With DFT (PBEsol), we obtain for tetragonal BaSr$_3$Sn$_4$O$_{12}$ (P4/mmm) a static ε$_r$ of 64.2.
With DFT (PBEsol), we obtain for NaCdIrH6 (F-43m) (on the lattice of NaMgIrH6) a static ε$_r$ of 15.5.
With r2SCAN meta-GGA, we obtain for ZnInAlS4 (I-4) (-3% biaxial strain in the (100) plane) a static ε$_r$ of 8.3.
Calculations on orthorhombic Ca$_4$AsPF$_2$ (Pmm2) with r2SCAN+D4 (remark: doubtful) yield a static ε$_r$ of 13.0.
With r2SCAN meta-GGA, we obtain for YAl2InO6 (R-3) a static ε$_r$ of 12.8.
With r2SCAN meta-GGA, we obtain for monoclinic CdMg$_3$ZnS$_2$Te$_3$ (Cm) (-2.4% biaxial strain parallel to (001)) a static ε$_r$ of 8.4.
With r2SCAN meta-GGA, we obtain for rhombohedral Mg$_2$YNbO$_6$ (R3) (in the unit cell of Mg$_2$ScNbO$_6$) a static ε$_r$ of 15.0.
Calculations on cubic K$_2$NaIrH$_6$ (Fm$\bar{3}$m) with r2SCAN+D3(BJ) yield a static ε$_r$ of 7.3.